Calculated properties

gaseous Bi(vinyl)3; PBE0-D3(BJ); Bi-C bond length (central atom to ligand): 2.235 Å; q(Bi) of the central atom, IAO: 0.72 e; net Bader charge on the Bi center: 1.01 e
bare W(110) slab, surface W atom (bonded to 10 W, and to O and C of the adsorbate; level with the adsorbate-free surface's top heavy atom; one of 2 alike) beside reacted tricarbonyl(2,3-dimethylbutadiene)ruthenium (split into C8H10O2Ru (on W) and CO (on W)), coverage 0.88 × 10¹⁴ cm⁻²; r2SCAN+rVV10 (remark: other products may be lower); min. W-W bond distance: 2.63 Å; largest bond length d(W–W): 3.35 Å; W–O bond length to the adsorbate: 2.11 Å; W–C bond length to the adsorbate: 2.33 Å
amorphous HfO$_{2}$ surface with an OH density of 6.7 nm⁻², butylamine adsorbed, lateral cell area: 1.19 nm²; ωB97M-V//r2SCAN+rVV10 (remark: not checked against measurements; one patch of a glass that a learned potential made); molecular E$_{ads}$, negative for exothermic adsorption: -1.57 eV
Cl-atom loss on electron ionization of gaseous RhCl(CO)$_{2}$ (products: Rh(CO)$_{2}$⁺ + Cl + 2 e⁻); r2SCAN-D4//ωB97X-D3(BJ) (remark: not checked against measurements; a ground state's spin is unsure); thermochemical threshold E$_{th}$(0 K): 11.83 eV
sinoite (Si$_{2}$N$_{2}$O), oxygen divacancy (Va$_\text{O}$–Va$_\text{O}$), lowest-energy configuration for each charge state; r²SCAN (remark: the supercell may bias an open shell's anisotropy; not checked against measurements); lowest principal value of the defect elastic dipole, q = -1, Fermi energy at the valence-band maximum (expansion positive): -31.1 eV; elastic dipole tensor, middle principal component, q = -1, E$_{F}$ at VBM, positive if the defect expands the lattice: -7.7 eV; P$_{max}$(q = -1, E$_{F}$ = E$_{VBM}$), largest eigenvalue of the elastic dipole tensor (positive = expansion): -0.4 eV
hexafluoroacetylacetone (enol) adsorbed on α-cristobalite SiO2(101) with 4.9 Si-CH3 per nm², non-dissociative adsorption, θ = 0.61 nm⁻²; r2SCAN+rVV10; net atoms-in-molecules (Bader) charge on the adsorbate: -0.03 e; adsorption-induced vacuum level shift: -0.06 eV
HCOO* on Ru(0001) at an EtCp precoverage of 1.3 nm⁻², simulation cell of 1.59 nm² in the surface plane; RPBE//rev-vdW-DF2 (remark: the same calculation in rev-vdW-DF2 missed its lab check on clean surfaces; the clean surface's cell may differ in width); weakening of adsorption relative to the clean surface (positive if weaker): 0.08 eV
amorphous In-Ga-Zn oxide (In:Ga:Zn = 4:2:3), O atom (bonded to 2 In and 1 Ga; 2.70 Å from the defect) at an O vacancy (charge 0; the missing O was bonded to 2 In and 1 Ga; nearest metals Ga at 1.6 Å, In at 1.8 Å, In at 1.9 Å, In at 3.1 Å and Ga at 3.3 Å); r²SCAN (remark: not checked against measurements; a learned potential made the glass; with the core hole its sign may differ); ΔE$_{B}$(O 1s, initial state) with respect to the pristine-film O average: -0.32 eV; defect-induced initial-state shift in the O 1s binding energy of the same atom: 0.18 eV
Si–Si oxidation reaction between the HO$_{2}$⁻ anion and the SiF$_{3}$–SiH$_{3}$ molecular cluster model of silicon in water, 3 extra explicit H2O, [etchant] = 1 M, multistep oxidation, not the lowest path found; PBE0-D3(BJ)/SMD//B3LYP-D4 (remark: this method missed its lab check); Gibbs free energy of activation ΔG‡ at 25 °C for the greatest climb from the reactants or any previously reached minimum: 62.5 kJ mol⁻¹
aqueous Si(OSiH3)2(SiH3)-OSiH3, before any attack on the bond shown by the dash; B3LYP-D4/C-PCM; interatomic distance r(Si-O) for the bond to the departing group: 1.635 Å
the fcc Cu(001) / Ni-terminated CsCl-type NiAl(001) junction, listed from the bottom up, matched at 5:4 surface cells, strained by up to 0.7%, each crystal's close-packed rows turned from the last one's by 27°; PBEsol (remark: the same calculation in r2SCAN missed its lab check; an idealized interface); adhesion work of NiAl atop Cu: 3.11 J/m2
beta-Si$_{3}$N$_{4}$, substitutional Pt on the Si site (Pt$_\text{Si}$), lowest-energy configuration for each charge state; HSE06 (remark: not checked against measurements); relaxation volume for q = +1, E$_{F}$ at the VBM: 5.7 Å3; relaxation volume in charge state +1 with the Fermi level at the conduction band minimum: 7.9 Å3